When MoP(10-10) (P-6m2) on an In2O3(100) (Ia-3) substrate is calculated with r2SCAN+rVV10 with HSE06 band edges (remark: this method failed a lab check: a barrier's change between two metals on one substrate), the barrier height ΦBn is -0.07 eV and the barrier height ΦBp is 2.67 eV.

When the 1L SnSe2/TiS2 interface is calculated with r2SCAN+rVV10 with HSE06 band edges (remark: this method failed a lab check: a barrier's change between two contacts, against spectra), the barrier height ΦBn is 0.743 eV and the barrier height ΦBp is 0.692 eV.

When a Sm contact to BeTe(110) is calculated with r2SCAN with HSE06 band edges (remark: this method failed a lab check: a barrier's change between two contacts on one III–V crystal; this method failed a lab check: a barrier's change between two nitrides or other such compounds on Si or Ge; 4f levels left out), the barrier height ΦBn is 1.23 eV and the barrier height ΦBp is 1.18 eV.

We ran r2SCAN with HSE06 band edges on a Ni2Si contact to Si(100), with Ge segregated at the interface (remark: this method failed its lab check) and found that its barrier height ΦBn is 0.56 eV and its barrier height ΦBp is 0.56 eV.

When a ScRh3 contact to Ga2AsSb(110) is calculated with r2SCAN with HSE06 band edges (remark: this method failed its lab check), the barrier height ΦBn is 0.08 eV and the barrier height ΦBp is 0.33 eV.

We ran r2SCAN with HSE06 band edges on a ZrNi2Si2 contact to CdS(000-1) (remark: this method failed its lab check) and found that its barrier height ΦBn is 0.34 eV and its barrier height ΦBp is 1.82 eV.

When the 1L SnO/Sn(100) interface is calculated with r2SCAN+rVV10 with HSE06 band edges (remark: this method failed a lab check: a barrier's change between two contacts, against spectra), the barrier height ΦBn is 1.749 eV and the barrier height ΦBp is 2.24 eV.

We ran r2SCAN+rVV10 with HSE06 band edges on Ru(0001) on YF3(010) (β-YF3 structure) and found that its barrier height ΦBn is 4.05 eV.